Calculated properties

| compound | symmetry | case | method | remark | result |
|---|---|---|---|---|---|
| Sc5Cu2 | #15 | neutral Cu vacancy (V_Cu), 28-atom cell | r²SCAN | - | mean outward shift of the defect site's first shell of neighbours -0.045 Å; largest shift of a host atom 0.759 Å |
| PdNi2S4 | #141 | neutral S vacancy (V_S), 28-atom cell, from the pure elements | GGA-PBEsol | - | defect formation energy 1.43 eV |
| Y2CoZn(110) | #123 | 4.8 Å film | GGA-PBEsol | - | work function 3.14 eV |
| Ca3Ag2Ge4 | C2/m | Sb substituting for Ge (3-fold site), 1 in 12 | r²SCAN | - | lattice constant a 11.26 Å; lattice constant b 4.348 Å; lattice constant c 8.577 Å; mean distance from the doped site to its 3 nearest neighbours 2.810 Å; change in volume per atom 1.633 % |
| ordered Ta2.5Nb0.5Rh | #115 | substitutional W on the Nb site (W_Nb), 1 in 4 | optB88-vdW | - | density of states within about 0.4 eV of the Fermi level 0.759 states/eV per atom |
| Cd3Zn4Te7 | R3m | neutral Cd vacancy (site 3 of 3), 42-atom cell, from the pure elements | HSE | doubtful: it includes the strain energy of another functional's geometry | defect formation energy 3.04 eV |
| Ni3GeSi2 | P21/m | neutral Ge-on-Ni antisite (next to 2 Ge, 4 Ni and 4 Si), 24-atom cell, from the pure elements | LDA | doubtful: it includes the strain energy of another functional's geometry | defect formation energy 3.16 eV |
| ErTl(110) | #221 | 10.6 Å film | GGA-PBEsol | - | surface energy 0.84 J/m2 |